| Formula | System | Functional | Remark | Lattice constant a [Å] | Lattice constant c [Å] |
|---|---|---|---|---|---|
| wurtzite AlN doped with La (8.33% of all cation sites), with the dopants filling adjacent c-planes in sequence | fully relaxed Al44La4N48 supercell | r²SCAN | not checked against measurements | 3.174 | 5.111 |